near-interface hydrogen interstitial in SiO2/Si(001) model 3, host a-SiO2, depth from interface 1: 5.6 Å, bonded neighbors: 1 O at q = +1, 1 Si at q = -1 | r2SCAN meta-GGA (remark: one site in one model; its depth differs with its charge; the same calculation in HSE06 missed its lab check) | E(+1/-1) − EV, with EV of Si 0.64 eV
V_O near the interfaces of a HfO2/SiO2 bilayer on Si(001), 0.2 Å into the Si from interface 4, the lower (001) face of Si against SiO2, at a site bonded to 2 Si | r2SCAN meta-GGA (remark: one site in one model; one charge is only metastable; the same calculation in HSE06 missed its lab check) | E(0/-1) − EV, with EV of Si 2.30 eV | E(0/-2) − EV, with EV of Si 1.68 eV | E(-1/-2) − EV, with EV of Si 1.05 eV
interstitial H near the interface of Si3N4 on Si(001), 0.3 Å into the Si from interface 2, bonded to 1 N at charge +1, bonded to 1 N at charge -1 | r2SCAN meta-GGA (remark: one site in one model; one charge is only metastable; the H stays a proton, with its electrons on the stack's own atoms; the same calculation in HSE06 missed its lab check) | E(0/-1) − EV, with EV of Si 0.97 eV
H_i close to the Si(001)–Si4O5N2 boundary, 5.5 Å into Si, measured from interface 1, 2 Si bonds (q = +1), 1 Si bonds (q = -1) | HISS (remark: one site in one model; its depth differs with its charge; the same calculation in HSE06 missed its lab check) | E(+1/-1) − EV, with EV of Si 1.11 eV